First-principles data

orthorhombic ScPdZnF₇ [C222₁] / r2SCAN / mass density: 4.47 g/cm3 / energy above the lowest-energy combination of other phases: 36 meV per atom / cohesive energy (E_coh): 4.44 eV atom⁻¹
NiSc2O4 [P-1] / r2SCAN+U / mass density: 4.53 g/cm3 / energy above the lowest-energy combination of other phases: 80 meV per atom
tetragonal PmP₂O₆Br [P4₃2₁2] / r2SCAN+rVV10 / mass density: 3.61 g/cm3 / energy above the lowest-energy combination of other phases: 24 meV per atom
triclinic VPd₂LaO₆ [P1̄] / r2SCAN / mass density: 5.78 g/cm3 / energy above the lowest-energy combination of other phases: 94 meV per atom / cohesive energy (E_coh): 5.50 eV atom⁻¹ / density of states at the Fermi energy: 0.05 per eV per atom
tetragonal Cu₃AsTe₄ [I4̄2m] / r2SCAN+rVV10 / mass density: 6.18 g/cm3 / energy above the lowest-energy combination of other phases: 13 meV per atom / cohesive energy (E_coh): 3.22 eV atom⁻¹ / density of states at the Fermi energy: 0.28 per eV per atom
B20 CoGe [P213] / r2SCAN / mass density: 9.05 g/cm3 / cohesive energy (E_coh): 4.32 eV atom⁻¹ / density of states at the Fermi energy: 0.251 per eV per atom [measured: CoGe (Ni3Sn4 type, C2/m): density 8.24 g/cm³ (pycnometric)]
o-MnLiO₂ / r2SCAN+U / mass density: 4.23 g/cm3 / energy above the lowest-energy combination of other phases: 10 meV per atom [measured: density 4.2 g/cm³ (orthorhombic)]
trigonal Rb₂CsI₂ [P3̄m1] / rev-vdW-DF2 / mass density: 3.02 g/cm3 / energy above the lowest-energy combination of other phases: 56 meV per atom / density of states at the Fermi energy: 0.22 per eV per atom
Mg6FeRu3 [R32] / r2SCAN / mass density: 5.08 g/cm3 / energy above the lowest-energy combination of other phases: 54 meV per atom / cohesive energy (E_coh): 3.43 eV atom⁻¹ / density of states at the Fermi energy: 0.57 per eV per atom
orthorhombic VO₂H [Pmn2₁] / r2SCAN / mass density: 4.25 g/cm3 / energy above the lowest-energy combination of other phases: -5 meV per atom / density of states at the Fermi energy: 0.33 per eV per atom [measured: VO2H (montroseite, Pnma): density 4 g/cm³]
Ta2RhZn [P4/nmm], no spin / r2SCAN / mass density: 13.91 g/cm3 / cohesive energy (E_coh): 5.99 eV atom⁻¹ / density of states at the Fermi energy: 0.708 per eV per atom
tetragonal Mn₂LaSi₂ [I4/mmm] / r2SCAN / mass density: 5.48 g/cm3 / energy above the lowest-energy combination of other phases: -79 meV per atom / cohesive energy (E_coh): 4.58 eV atom⁻¹ / density of states at the Fermi energy: 0.58 per eV per atom
Ni3GaP3 [Cm] / r2SCAN+rVV10 / mass density: 6.19 g/cm3 / energy above the lowest-energy combination of other phases: 159 meV per atom / cohesive energy (E_coh): 4.42 eV atom⁻¹ / density of states at the Fermi energy: 0.35 per eV per atom
monoclinic Ga₃ScN₄ [Cm] / r2SCAN / mass density: 5.59 g/cm3 / energy above the lowest-energy combination of other phases: 247 meV per atom / cohesive energy (E_coh): 4.75 eV atom⁻¹
orthorhombic SnAl₂Si₂ [Amm2] / r2SCAN / mass density: 3.69 g/cm3 / energy above the lowest-energy combination of other phases: 66 meV per atom / cohesive energy (E_coh): 3.89 eV atom⁻¹ / density of states at the Fermi energy: 0.24 per eV per atom
rhombohedral WSc₃O₆ [R3̄] / r2SCAN+U / mass density: 5.84 g/cm3 / energy above the lowest-energy combination of other phases: 108 meV per atom
AgBi2Te4 [R-3m] / r2SCAN+rVV10 / mass density: 7.19 g/cm3 / energy above the lowest-energy combination of other phases: 37 meV per atom / cohesive energy (E_coh): 2.78 eV atom⁻¹ / density of states at the Fermi energy: 0.17 per eV per atom
Na2MgMoO4 [Pmn21] / r2SCAN+U / mass density: 3.72 g/cm3 / energy above the lowest-energy combination of other phases: 104 meV per atom
rhombohedral Mn₂Ti [R3̄m] / r2SCAN / mass density: 6.32 g/cm3 / energy above the lowest-energy combination of other phases: -17 meV per atom / cohesive energy (E_coh): 3.82 eV atom⁻¹ / density of states at the Fermi energy: 0.64 per eV per atom
beta-brass (ZnCu) [Pm3̄m] / r2SCAN / mass density: 8.61 g/cm3 / cohesive energy (E_coh): 2.79 eV atom⁻¹ / density of states at the Fermi energy: 0.232 per eV per atom [measured: density 8.32 g/cm³ (zhanghengite, calculated from X-ray cell)]
tetragonal Ga₂Co [P4/mmm] / r2SCAN / mass density: 7.52 g/cm3 / cohesive energy (E_coh): 3.67 eV atom⁻¹ / density of states at the Fermi energy: 0.523 per eV per atom
monoclinic TaY₂LiS₆ [P2₁/c], spin-paired calculation / r2SCAN+rVV10 / mass density: 4.66 g/cm3 / cohesive energy (E_coh): 5.55 eV atom⁻¹
orthorhombic Mn₂CaGeN₄ [Cmcm] / r2SCAN / mass density: 5.06 g/cm3 / energy above the lowest-energy combination of other phases: 208 meV per atom / cohesive energy (E_coh): 4.44 eV atom⁻¹
tetragonal AlTlTe₂ [I4̄2d] / r2SCAN / mass density: 5.77 g/cm3 / energy above the lowest-energy combination of other phases: 67 meV per atom / cohesive energy (E_coh): 3.05 eV atom⁻¹